Simulation summary

r²SCAN predicts that Ta migration in bulk fcc Rh (remark: this method missed its lab check) has a Ta–V pair migration energy (Rh sites) of 2.01 eV.